We ran HSE06 hybrid DFT on O-vacancy defect near the interface of an amorphous HfO2 film on amorphous Al2O3 (z = 4.1 Å into a-HfO2 (z = 0 at interface 1), bonding neighbors: 3 Hf) (remark: one site in one model; not converged with the cell's size; a lower structure may be missing; this method missed its lab check) and found that its transition level above valence band of amorphous HfO2 (+2/+1) is 3.34 eV, its transition level below conduction band of amorphous HfO2 (+2/+1) is 2.22 eV, its transition level above valence band of amorphous Al2O3 (+2/+1) is 3.51 eV and its transition level below conduction band of amorphous Al2O3 (+2/+1) is 1.93 eV. When zinc on the hafnium site near the interface of a-HfO2 on a-InGaZnO4 (z = 1.3 Å into a-HfO2 (z = 0 at interface 2), bonding neighbors: 6 O) is calculated with HSE06 hybrid DFT (remark: one site in one model; includes a wider rearrangement of the stack; involves a charge at which the stack's own anions bond to each other; this method missed its lab check), the transition level above valence band of amorphous HfO2 (0/-2) is 1.63 eV and the transition level below conduction band of amorphous HfO2 (0/-2) is 3.93 eV.